{"formula": "TaMo5", "sg": "P2/m", "case": "-1.5% uniaxial strain along [010]", "xc": "LDA", "density of states within about 0.2 eV of the Fermi level [states/eV per atom]": 0.512, "energy relative to the unstrained cell [meV/atom]": 3.265, "uniaxial stress, positive in tension [GPa]": -4.481}